Computed values

r2SCAN gives BaS4Sn3 in Pm (remark: signs depend on the cell's orientation) a SHG tensor component d33 of -37.6 pm/V, a SHG tensor component d12 of 34.5 pm/V, a SHG tensor component d32 of 22.4 pm/V, a SHG tensor component d11 of 22.0 pm/V, a SHG tensor component d31 of 8.24 pm/V and a SHG tensor component d13 of 3.52 pm/V.

r2SCAN gives wurtz-kesterite Li2S4SnZn (remark: signs depend on the cell's orientation) a SHG tensor component d11 of -12.4 pm/V, a SHG tensor component d12 of 5.77 pm/V, a SHG tensor component d13 of 4.29 pm/V, a SHG tensor component d32 of 2.90 pm/V, a SHG tensor component d31 of -2.37 pm/V and a SHG tensor component d33 of -0.18 pm/V.